HSE06 run on cubic intermetallic MoFeSn (F-43m, no. 216) finished: calculated band gap = 0.57 eV
r²SCAN run on tetragonal lutetium iron phosphide (LuFe2P2) (I4/mmm, no. 139), (103) slab, non-spin-polarized finished: work function Φ = 4.05 eV
r²SCAN run on hexagonal titanium tungsten nitride (TiWN2) (P63/mmc, no. 194) finished: mean atomic volume = 9.8 Å³ per atom
r²SCAN+U run on rhombohedral nickel aluminum tantalum oxide (Ni2AlTaO6) (R3, no. 146), (10-14) slab finished: surface energy γ = 1.22 J/m^2